First-principles data

beta-trisilicon tetranitride, O in an interstitial position adjacent to O in an interstitial position, charge state -2, C1 symmetry
functional: HSE06 at r2SCAN's lattice
remark: the defect has a further local mode, which wasn't calculated
⟨d(O–Si)⟩ (2 neighbors, defect O with the larger minimum O–Si distance): 1.665 angstrom
length of the shortest O–Si bond at the defect center: 1.604 angstrom
N-N bond distance at the defect site: 1.431 angstrom

diamond cubic elemental silicon, O in an interstitial position adjacent to a Pt substitutional, defect charge 0, Cs point symmetry
functional: PBEsol at r2SCAN's lattice
⟨d(O–Si)⟩ (defect O, 2 neighbors, 64-site cell, 1 k-point): 1.638 angstrom

4H-carborundum, O in an interstitial position adjacent to N at the C position, polytype 4H, total charge Q = -1, local symmetry Cs
functional: PBEsol at r2SCAN's lattice
remark: further local modes may be missing
mean O–Si distance (defect O to 2 Si neighbours): 1.695 angstrom
mean N–Si distance (defect N to 2 Si neighbours): 1.780 angstrom